Simulation summary

We ran LDA on a neutral H interstitial in AgCo2GaF8 (Cmmm) (24-atom cell) (remark: not the ground state) and found that its cell spin magnetic moment is 11 Bohr magnetons and its largest atomic spin magnetic moment is 2.424 Bohr magnetons. When mercury at the zinc position (Hg(Zn)) in ZnBi2MnO6 (R3) (1 in 4) is calculated with r²SCAN, the cell spin magnetic moment is 12 Bohr magnetons and the largest atomic spin magnetic moment is 2.618 Bohr magnetons. We ran HSE on manganese at the nickel position (Mn(Ni)) in CuNiO2 (P63/mmc) (1 in 8) and found that its cell spin magnetic moment is 11 Bohr magnetons and its largest atomic spin magnetic moment is 3.082 Bohr magnetons. When antimony at the sulfur position (Sb(S)) in InHS (P-1) (1 in 8) is calculated with r²SCAN+D3(BJ), the cell spin magnetic moment is 1 Bohr magnetons and the largest atomic spin magnetic moment is 0.235 Bohr magnetons.